Computed values

| compound | system | theory | remark | result |
|---|---|---|---|---|
| TiN/o-Hf<sub>0.5</sub>Zr<sub>0.5</sub>O<sub>2</sub>/TiN stack in short circuit ((001)-oriented Pca2_1 film, Ti-terminated (111) electrodes) | 8 cation planes thick, ordered alloy, rock-salt TiN strained to fit the film, abrupt single-domain model, polarization counted from cubic fluorite, with 1/2 O added for each outermost cation at its top interface | LDA on r2SCAN+rVV10 geometries | not checked against measurements | interface-averaged electron Schottky barrier in the up-polarized state minus that in the down-polarized state 0.05 eV; excess energy of the P↑ state over the P↓ state 0.21 J/m² |
| a shorted capacitor of polar (Pca21) Hf0.5Zr0.5O2 (001) between Mo(110) electrodes | 8 cation planes thick, ordered alloy, bcc Mo strained to fit the film, abrupt single-domain model, polarization counted from cubic fluorite, with Nb in place of all the outermost cations and 1/2 O added for each outermost cation at its top interface | PBEsol on r2SCAN+rVV10 geometries | not checked against measurements | interface-averaged electron Schottky barrier in the up-polarized state minus that in the down-polarized state -0.10 eV; excess energy of the P↑ state over the P↓ state -0.64 J/m² |
| w-Al<sub>0.67</sub>Sc<sub>0.33</sub>N(0001) capacitor (Pt(111) electrodes, shorted, V = 0) | 8 cation planes thick, ordered alloy with zigzag chains of the rarer cation, fcc Pt strained to fit the film, abrupt single-domain model, with Al in place of all the outermost cations at its top interface | r2SCAN+rVV10 | not checked against measurements | interface-averaged electron Schottky barrier in the up-polarized state minus that in the down-polarized state -0.24 eV; excess energy of the P↑ state over the P↓ state 0.14 J/m²; bias V<sub>TE</sub> on the top electrode for degenerate ±P states (linear approximation) -0.07 V |
| polar Pca2_1 Hf<sub>0.5</sub>Zr<sub>0.5</sub>O<sub>2</sub>(001) slab between the (110) faces of two tungsten electrodes shorted together | 8 cation planes thick, ordered alloy, bcc W strained to fit the film, abrupt single-domain model, polarization counted from cubic fluorite, with 1/2 O removed and 1/2 N added for each outermost cation at its top interface | RPBE on r2SCAN+rVV10 geometries | not checked against measurements | interface-averaged electron Schottky barrier in the up-polarized state minus that in the down-polarized state -0.39 eV; excess energy of the P↑ state over the P↓ state 0.09 J/m² |
| w-Al<sub>0.67</sub>Sc<sub>0.33</sub>N(0001) capacitor (Al(111) electrodes, shorted, V = 0) | 8 cation planes thick, ordered alloy with zigzag chains of the rarer cation, fcc Al strained to fit the film, abrupt single-domain model, with 1 N removed and 1 O added for each outermost cation at its top interface | LDA on r2SCAN+rVV10 geometries | not checked against measurements; an electrode reconstructed; carriers spilled into the film in r2SCAN+rVV10, so barriers and fields reflect a pinned band edge, not the interface | interface-averaged electron Schottky barrier in the up-polarized state minus that in the down-polarized state -0.57 eV |
| metal–ferroelectric–metal stack (P4mm PbTiO<sub>3</sub> (001) film, IrAl (001) electrodes with Ir termination, short-circuited) | 16 cation planes thick, ending in TiO2 below and PbO above, CsCl-type IrAl strained to fit the film, abrupt single-domain model | TASK on r2SCAN+rVV10 geometries | not checked against measurements; the electrode is strained by up to 8.3%; carriers spilled into the film in r2SCAN+rVV10, so barriers and fields reflect a pinned band edge, not the interface | interface-averaged electron Schottky barrier in the up-polarized state minus that in the down-polarized state 0.62 eV |
| a shorted capacitor of tetragonal (P4mm) PbTiO3 (001) between Pt(001) electrodes | 17 cation planes thick, ending in TiO2, fcc Pt strained to fit the film, abrupt single-domain model, with Hf in place of all the outermost cations at its top interface | RPBE on r2SCAN+rVV10 geometries | not checked against measurements | interface-averaged electron Schottky barrier in the up-polarized state minus that in the down-polarized state 0.78 eV; excess energy of the P↑ state over the P↓ state -1.43 J/m² |
| polar Pca2_1 Hf<sub>0.5</sub>Zr<sub>0.5</sub>O<sub>2</sub>(111) slab between the (0001) faces of two ruthenium electrodes shorted together | 6 cation planes thick, ordered alloy, hcp Ru strained to fit the film, abrupt single-domain model, polarization counted from cubic fluorite, with 1 O added for each outermost cation at its top interface | RPBE on r2SCAN+rVV10 geometries | not checked against measurements | interface-averaged electron Schottky barrier in the up-polarized state minus that in the down-polarized state -0.06 eV; excess energy of the P↑ state over the P↓ state -0.49 J/m² |